{"formula": "Rh2TiSb", "sg": "No. 139", "xc": "r2SCAN", "modulus of the Ti atomic spin moment with SO coupling [Bohr magnetons]": 0.21}
{"formula": "Eu(SH)I", "sg": "No. 186", "xc": "r²SCAN+rVV10", "modulus of the Eu atomic spin moment with SO coupling [Bohr magnetons]": 6.83, "total spin moment M_spin with spin–orbit coupling (SOC) [μB per formula unit]": 6.98}
{"formula": "CsIrF6", "sg": "No. 2", "xc": "r2SCAN", "modulus of the Ir atomic spin moment with SO coupling [Bohr magnetons]": 0.79}
{"formula": "Ti2FePt9", "sg": "No. 123", "xc": "r2SCAN", "modulus of the Fe atomic spin moment with SO coupling [Bohr magnetons]": 3.63}